{"compound": "WMoAl10", "space_group": "P312", "method": "DFT (PBEsol)", "cell parameter a [Å]": 4.878, "unit cell dimension c [Å]": 8.830, "volumetric mass density [g/cm3]": 5.016, "average nearest-neighbour interatomic distance [Å]": 2.737, "minimum first-shell distance around Mo [Å]": 2.733, "longest center-to-vertex distance in the Mo coordination polyhedron [Å]": 2.816}